[rev-vdW-DF2] CH3CH2I* decomposition to CH2CH2I* and H* on the (111) face of iridium carrying 3.1 acetylacetonate groups per square nanometer, 1.61 nm² cell, acac: acetylacetonate (remark: the layer has a lower arrangement that the search missed; the barrier may be too high, as the path starts above the reactants' lowest state; the layer rearranges into a higher form than its reference, and a lower one may exist; the search may have missed a lower arrangement of the layer): transition-state C–H bond length for the bond being broken = 1.38 Å, magnitude of the imaginary frequency at the transition state in the rigid-slab approximation = 653 cm⁻¹, net atomic Bader charges summed over the adsorbate in the transition state = -0.12 e, ZPE(TS) − ZPE(reactant state) = -0.17 eV
[rev-vdW-DF2] reaction Rh(EtCp)(chd)* → Rh(cyclo[C(CHCH3)CHCHCHCH])(chd)* + H* on Rh(211) precovered with 11.2 H per nm², 1.78 nm² cell, chd: 1,3-cyclohexadiene: transition-state C–H bond length for the bond being broken = 1.47 Å, magnitude of the imaginary frequency at the transition state in the rigid-slab approximation = 568 cm⁻¹, net atomic Bader charges summed over the adsorbate in the transition state = 0.01 e, ZPE(TS) − ZPE(reactant state) = -0.16 eV